First-principles data

| Compound | Space group | Case | Functional | Remark | Isotropic ⁷⁷Se hyperfine coupling constant [MHz] | ⁷⁷Se anisotropic HFCC A$_{dip}$ (A∥ = A$_{iso}$ + 2A_dip) [MHz] |
|---|---|---|---|---|---|---|
| diamond cubic Si | Fd-3m | Ga on Si's site next to Se on Si's site, charge 0, spin 1/2, about C3v symmetry, nucleus: Se with 3 Si at 2.49 Å and 1 Ga at 2.63 Å, part of the defect, 2.49 Å from the atom with the most spin | r2SCAN on HSE06 geometries | probably depends on the cell's size; the isotropic part lacks core polarization; in a test radical the isotropic part was over 25% off the all-electron value | 1212 | 16.0 |